When trigonal B2 Cu1 Ni2 [#164] is calculated with DFT-r2SCAN, the bulk modulus is 179 GPa.